Calculations on a pair made of a F substitutional on O and a N substitutional on O in alpha-Al₂O₃ [R3̄c] (charge 0) with r2SCAN (remark: such values missed their lab check, which had only other elements) yield an initial-state Al 2p binding-energy shift from the perfect crystal (mean over 2 atoms 1.6 Å from the defect's centre) of -0.37 eV, an initial-state Al 2p binding-energy shift from the perfect crystal (one atom 2.3 Å from the defect's centre, the lower in value of 2 sorts there) of -0.63 eV, an initial-state Al 2p binding-energy shift from the perfect crystal (one atom 2.3 Å from the defect's centre, the higher in value of 2 sorts there) of 0.41 eV, an initial-state Al 2p binding-energy shift from the perfect crystal (one atom 3.0 Å from the defect's centre) of 0.37 eV and an initial-state Al 2p binding-energy shift from the perfect crystal (one atom 3.1 Å from the defect's centre) of -0.51 eV.